Formula & Case & Method & Remark & Result \\
\hline
pristine monoclinic ZrO2(-111) & surface O atom (bonded to O and 3 Zr; 2.5 Å below the adsorbate-free surface's top heavy atom; O-O 1.48 Å, O-Zr 2.21 to 2.28 Å) beside reacted F2 (split into 2 × F (on Zr)), coverage 0.75 per nm² & r2SCAN ΔSCF on r2SCAN+rVV10 geometries & its lab check passed, but had no case like this; other products may be lower & initial-state part of the O 1s shift (relative to the substrate's own line) 2.39 eV \\
hydroxylated (-111) face of monoclinic-phase HfO2 bearing 2.3 terminal and 2.3 bridging OH groups per square nanometer & O atom (in C9H24HfN3O3; bonded to O and C, and to Hf of the surface) of the adsorbed product of the step O-Hf(NEtMe)3* + O3 → O-Hf(NEtMe)2(NMeCHMe-OOOH)* (earlier: Hf(NEtMe)4 binds at O-H and loses NEtMe as HNEtMe), coverage 0.76 per nm² & r2SCAN ΔSCF on r2SCAN+rVV10 geometries & not checked against measurements; the product may have lower forms & initial-state part of the O 1s shift (relative to O bonded to O in gaseous O3) -0.61 eV \\